Ca-Pd-Sn compound CaPd<sub>2</sub>Sn (Pna2<sub>1</sub>), (100) facet, 11.2 Å slab
functional: HSE06
remark: doubtful: it includes the strain energy of another functional's geometry
γ<sub>surf</sub>: 0.99 J/m^2

barium zirconium tin oxide (Ba<sub>2</sub>ZrSnO<sub>6</sub>) (P4/mmm), neutral native Sn interstitial, 30-atom cell, chemical potentials of the pure elements
functional: HSE06
remark: doubtful: it includes the strain energy of another functional's geometry
E<sub>f</sub>: 9.23 eV

manganese zinc fluoride (MnZnF<sub>4</sub>) (P2<sub>1</sub>/c), (010) facet, 9.6 Å slab
functional: r2SCAN
remark: not the ground state
electron affinity (EA): 4.12 eV

Hf-Sc-Mn-Ru compound Hf<sub>3</sub>Sc<sub>3</sub>Mn<sub>2</sub>Ru<sub>4</sub> (I4/mmm)
functional: vdW-DF2
remark: doubtful: it includes the strain energy of another functional's geometry
E<sub>mix</sub> (ref. Sc<sub>3</sub>MnRu<sub>2</sub> and Hf<sub>3</sub>MnRu<sub>2</sub>, both P4/mmm): 2.845 meV atom⁻¹

strontium yttrium copper oxide (Sr<sub>2</sub>YCu<sub>3</sub>O<sub>6</sub>), film, in (101) orientation,, thickness t ≈ 11 Å (ordered-cell indices)
functional: r2SCAN
WF: 3.50 eV

Ti-Rh-Pd compound Ti<sub>4</sub>RhPd (P4/mmm), neutral Rh vacancy, 54-atom simulation cell
functional: mBEEF
mean density of states in a window of roughly ±0.4 eV centred on E<sub>F</sub>: 0.691 states/eV per atom

Sc4FeRh3 (I4/mmm), (100) surface, 11.2 Å film
functional: PBEsol
magnetic moment per atom: 0.10 μB per atom

iridium copper oxide (IrCuO<sub>4</sub>) (I4<sub>1</sub>md), neutral Cu antisite on the Ir site, 24-atom simulation cell
functional: LAK
mean density of states in a window of roughly ±0.4 eV centred on E<sub>F</sub>: 0.615 states/eV per atom

Pt3Cu16Au2Zn3 (P1), close pair
functional: rev-vdW-DF2
mean density of states in a window of roughly ±0.4 eV centred on E<sub>F</sub>: 0.350 states/eV per atom

Pb<sub>4</sub>SnS<sub>2</sub>Se<sub>3</sub> (R3m), Cl substitutional on Se (site 3 of 3), sublattice concentration 1/12
functional: PBEsol
calculated energy separation between the highest filled and lowest empty states: 0.000 eV

Nb-W-Mo compound Nb<sub>3</sub>WMo<sub>8</sub> (Immm), (001) facet, 9.5 Å slab
functional: HSE06
remark: doubtful: it includes the strain energy of another functional's geometry
γ<sub>surf</sub>: 3.76 J/m^2

Ru-Ir-Ni compound Ru<sub>4</sub>Ir<sub>4</sub>Ni (I4/mmm), (001) facet, 5.6 Å slab
functional: r2SCAN
calculated band gap: 0.00 eV

Y-Co-Ni-Ga compound Y<sub>2</sub>CoNi<sub>3</sub>Ga<sub>4</sub> (P-4m2), neutral Ni vacancy (4-fold site), 30-atom cell, chemical potentials of the pure elements
functional: PET-OMat-S (machine-learned potential)
E<sub>f</sub>: 0.92 eV

HfV2O6 (C2/m), (110) surface, 12.9 Å film
functional: AM05
maximum atom-resolved spin moment: 0.994 μ_B

Zr2TiGe2 (P4/mbm)
functional: r2SCAN
mean density of states in a window of roughly ±0.4 eV centred on E<sub>F</sub>: 0.799 states/eV per atom

Mo-Ru compound MoRu<sub>5</sub> (P-6m2), W substitutional on Mo, 25% W-doped
functional: r2SCAN+SOC
mean density of states in a window of roughly ±0.4 eV centred on E<sub>F</sub>: 0.872 states/eV per atom

Mg-Pd compound Mg<sub>2</sub>Pd (I4/mcm), (101) facet, 4.2 Å slab
functional: PET-OMAD-S (machine-learned potential)
γ<sub>surf</sub>: 1.00 J/m^2

wolframite-type scandium tantalate, Br substitutional on O (next to 2 Sc and 1 Ta), sublattice concentration 1/16
functional: HSE06
calculated largest energy gap near the Fermi level: 3.014 eV
calculated energy separation between the highest filled and lowest empty states: 1.637 eV
net spin magnetization integrated over the cell: 1 μ_B

LiTlZnSe2 (C2/m), (010) surface, 8.3 Å film
functional: PBEsol
IP: 5.00 eV

tin gold fluoride (SnAu<sub>2</sub>F<sub>8</sub>) (P-1), 2D slab, 2L
functional: r2SCAN+D3(BJ)
cleavage energy E<sub>cl</sub>: 0.33 J/m^2

Nb-Co compound NbCo<sub>5</sub> (F-43m)
functional: HSE06
remark: doubtful: the run may have ended in a false, metastable or unconverged electronic or spin state
mean density of states in a window of roughly ±0.4 eV centred on E<sub>F</sub>: 0.582 states/eV per atom
spin polarization near the Fermi level: -42.72 %
maximum atom-resolved spin moment: 2.000 μ_B

yttrium cadmium selenide (YCd<sub>7</sub>Se<sub>8</sub>) (P4/mmm), two solute atoms far from each other
functional: PET-OMat-S (machine-learned potential)
energy change ΔE on forming the pair from isolated defects: 0.443 eV

Hf-Ru-Zn compound Hf<sub>2</sub>RuZn (P4/mmm), (110) facet, 11.4 Å slab
functional: PBEsol
mean density of states in a window of roughly ±0.2 eV centred on E<sub>F</sub>: 0.508 states/eV per atom

rubidium palladium fluoride (Rb<sub>2</sub>PdF<sub>5</sub>) (P4/mmm), Br substitutional on F (6-fold site), sublattice concentration 1/20
functional: r2SCAN
lattice constant a: 6.178 Å
lattice parameter c: 4.410 Å
average of the 2 shortest interatomic distances from the doping site: 2.451 Å
volumetric strain based on volume per atom: 9.688 %

AgAuCuSn (P21/m), (001) surface, 10.4 Å film
functional: HSE06
remark: doubtful: it includes the strain energy of another functional's geometry
γ<sub>surf</sub>: 0.59 J/m^2

Pd2Au7 (P-31m), Ag substituting for Au (next to 6 Au and 6 Pd), 1 in 21
functional: r2SCAN
ΔE<sub>sub</sub>: -0.05 eV

La-Ag-Zn compound La<sub>5</sub>AgZn<sub>4</sub> (P4/mmm), (110) facet, 5.3 Å slab
functional: r2SCAN
remark: doubtful: the cells may differ in a second way, such as a distortion that only some of them made, so their differences needn't come from the stated change
mean density of states in a window of roughly ±0.2 eV centred on E<sub>F</sub>: 1.365 states/eV per atom

Li2PdBr6 (P-31m), neutral Br vacancy, 27-atom cell
functional: r2SCAN+D3(BJ)
net spin magnetization integrated over the cell: 1 μ_B
maximum atom-resolved spin moment: 0.446 μ_B

Hf-Zr-Mo compound HfZrMo (I4mm), (100) facet, 5.0 Å slab
functional: r2SCAN+SOC
mean density of states in a window of roughly ±0.2 eV centred on E<sub>F</sub>: 1.231 states/eV per atom

MoSTe (Imm2), sheet, 1 layer
functional: r2SCAN+rVV10
electron affinity (EA): 4.07 eV

Mn-Fe-Co compound MnFe<sub>4</sub>Co (P3m1), neutral Mn antisite on the Fe site (next to 3 Co, 6 Fe and 3 Mn), 54-atom simulation cell
functional: r2SCAN
mean density of states in a window of roughly ±0.4 eV centred on E<sub>F</sub>: 1.294 states/eV per atom

Sr-Pd-Ga compound Sr<sub>2</sub>PdGa<sub>3</sub> (P-6m2), (11-20) facet, 6.5 Å slab
functional: HSE06
remark: doubtful: it includes the strain energy of another functional's geometry
γ<sub>surf</sub>: 0.87 J/m^2